Computed values

With HSE06 on r2SCAN geometries, we obtain for a Zn atom (bonded to 4 O; 3.62 Å from the defect) at an O vacancy (charge 0; the missing O was bonded to 2 In and 1 Zn; nearest metals In at 2.1 Å, In at 2.2 Å, Zn at 2.5 Å, Zn at 2.8 Å and Zn at 3.6 Å) in low-density non-crystalline InGaZnO₄ (mass density 4.75 g/cm³) (remark: such values missed their lab check; a learned potential made the glass) a quadrupole coupling C_Q of ⁶⁷Zn of 15.8 MHz.
With r2SCAN meta-GGA, we obtain for interstitial K in amorphous SiOCN containing 11% H (defect charge +1, ensemble average over cells) (remark: the glass is a bond-switching model) a Bader charge of K (at the start of migration) of 0.91 e, a net spin moment (at the start of migration) of 0 μB, a distance from K to its nearest atom (at the start of migration) of 2.68 Å and a strain energy of the glass (at the start of migration) of 0.24 eV.